When elpasolite Cs₂LiLaCl₆ (+1.5% shear strain between [001] and [110]) is calculated with r2SCAN, the static dielectric constant is 10.0.
When ordered Ga₀.₇₅In₀.₂₅N [Cm] is calculated with PBE (remark: doubtful), the static dielectric constant is 12.2.
We ran PBE on ordered CsI₀.₇₅Br₀.₂₅ [Im3̄m] (at 6 GPa) and found that its static dielectric constant is 6.0.
Measurements on unstrained BaZrO3 (perovskite, Pm-3m) find a static permittivity of 43 (298 K). We ran PBE on cubic BaZrO₃ [Pm3̄m] (+1% uniaxial strain along [111], other dimensions held) (remark: doubtful) and found that its static dielectric constant is 73.8.
Experimentally, unstrained HfS2 (P-3m1) has a static permittivity of 23.1 (in the basal plane, infrared reflectivity). We ran PBE+D3(BJ) on 1T-HfS₂ (+1.5% shear strain between [1-100] and [0001]) and found that its static dielectric constant is 30.2.
When ordered AlP₀.₂₅As₀.₂₅Sb₀.₅ [I4̄] is calculated with LDA (remark: doubtful), the static dielectric constant is 12.4.
We ran PBE+D3(BJ) on ordered WS₁.₅Se₀.₅ [P3m1] (+1% biaxial strain in the (0001) plane, other dimensions held) (remark: doubtful) and found that its static dielectric constant is 12.2.
As measured, KO3Br (R3m) has a static permittivity of 7.3 (298 K, at 2 MHz). When KO₃Br [R3m] is calculated with r2SCAN+D3(BJ), the static dielectric constant is 6.2.
When LaCuOS [P4/nmm] (+2% biaxial strain in the (001) plane, other dimensions held) is calculated with PBEsol, the static dielectric constant is 26.0.
We ran PBEsol on CsRbO [F4̄3m] (-0.5% biaxial strain in the (001) plane) and found that its static dielectric constant is 12.6.
We ran PBE on ordered Mg₀.₇₅Zn₀.₂₅O [Imm2] (-2% uniaxial strain along [100]) and found that its static dielectric constant is 10.4.
Measurements on NaNbO3 (Pbcm) find a static permittivity of 209 (approximate value). When rhombohedral NaNbO₃ [R3c] is calculated with PBE, the static dielectric constant is 39.8.
When Ba₂HfO₄ [I4/mmm] is calculated with PBE, the static dielectric constant is 30.3.
When HCdSCl [P6₃mc] is calculated with PBE, the static dielectric constant is 11.5.
When Ge3Si3N8 [R3] is calculated with PBEsol, the static dielectric constant is 10.6.
We ran PBE on Tl₃NbSe₄ [I4̄3m] (on the lattice of Tl3VSe4) and found that its static dielectric constant is 19.7.
When Al2PAs [R3m] is calculated with PBEsol, the static dielectric constant is 11.0.
When portlandite CaH₂O₂ (+0.75% biaxial strain in the (0001) plane) is calculated with PBE+D3(BJ), the static dielectric constant is 9.7.
We ran LDA on Li₂SrGeS₄ [I4̄2m] (+0.8% biaxial strain in the (001) plane) and found that its static dielectric constant is 9.6.
When ordered Sn₀.₅Ge₀.₅Si₂N₄ [Pm] is calculated with PBEsol, the static dielectric constant is 9.8.
We ran PBEsol on Ga₂AlPAs₂ [I4̄m2] (-3.6% biaxial strain in the (100) plane, other dimensions held) (remark: doubtful) and found that its static dielectric constant is 12.4.
When BaSrF4 [P4/nmm] (+1% biaxial strain in the (001) plane) is calculated with PBEsol, the static dielectric constant is 8.2.
We ran PBEsol on ordered MgGe₀.₅Si₀.₅O₃ [R3] and found that its static dielectric constant is 10.4.
We ran PBEsol on Ga2PAs [Pmn21] (-2% biaxial strain in the (001) plane) (remark: doubtful) and found that its static dielectric constant is 13.7.
Experiment gives unstrained AlAs (zincblende, F-43m) a static permittivity of 10.1 (300 K). We ran PBE on wurtzite AlAs [P6₃mc] (+3% biaxial strain in the (0001) plane, other dimensions held) (remark: doubtful) and found that its static dielectric constant is 12.3.
We ran PBEsol+D3(BJ)-ATM on zinc-blende BeS and found that its static dielectric constant is 7.2.
When ordered W₀.₅Mo₀.₅S₁.₅Se₀.₅ [P3m1] (at 2 GPa) is calculated with PBE+D3(BJ), the static dielectric constant is 13.4.
When ordered Hg₀.₂₅Zn₀.₇₅S [Pm] (at 1.5 GPa) is calculated with PBEsol (remark: doubtful), the static dielectric constant is 10.6.
Experiment gives unstrained TiO2 (anatase, I41/amd) a static permittivity of 31 (298 K, at 1 MHz). We ran PBEsol on anatase TiO2 [I41/amd] (+4.5% shear strain between [100] and [001]) (remark: doubtful: differences from other cells or methods may come from unequal k-meshes, smearings or other settings) and found that its static dielectric constant is 48.2.
We ran PBEsol on half-Heusler TiCoSb [F-43m] (+2.4% uniaxial strain along [110], other dimensions held) and found that its static dielectric constant is 31.7.
As measured, CaS (Fm-3m) has a static permittivity of 9.3. We ran PBE on rock-salt CaS [Fm3̄m] and found that its static dielectric constant is 12.2.
We ran PBEsol on CuAu-ordered Ga₀.₅Al₀.₅N (-1% uniaxial strain along [001]) and found that its static dielectric constant is 9.3.